Computed values

Task: estimate the DFT-r2SCAN result for chalcopyrite CuAlS2 (remark: signs depend on the cell's orientation).
Answer: linear electrooptic coefficient r41 (ionic term) -0.71 pm/V and linear electrooptic coefficient r63 (ionic term) -0.61 pm/V

Q: What does DFT-r2SCAN give for BeTe (space group F-43m) (remark: signs depend on the cell's orientation)?
A: The linear electrooptic coefficient r41 (ionic term) is 0.78 pm/V.